{"compound": "methylated amorphous SiO2 (a model of SiOCH), with 2.8 Si-CH3 and 1.4 OH per nm²", "system": "reaction O-H* + MoOF4 → O-MoF4(OH)*, 1.45 nm² cell", "method": "optB88-vdW//r2SCAN+rVV10", "remark": "r2SCAN+rVV10 missed its lab check on barriers; a higher saddle may lie on the way; an unconfirmed saddle; one patch of a glass that a learned potential made; the slab may have a lower form", "activation barrier (from the adsorbed state) [eV]": 1.42, "transition-state energy (relative to the separated reactants) [eV]": 0.54}
{"compound": "Si(111), with one H on each top Si atom", "system": "etch step (*Si)GeH2Cl + HCl(g) → *SiH + GeH2Cl2(g) (HCl breaking the last Ge-Si back bond), 1.15 nm² cell", "method": "rev-vdW-DF2//r2SCAN+rVV10", "remark": "r2SCAN+rVV10 missed its lab check on barriers", "activation barrier (from the adsorbed state) [eV]": 1.76, "transition-state energy (relative to the separated reactants) [eV]": 1.49, "reverse barrier (from the adsorbed products) [eV]": 1.83}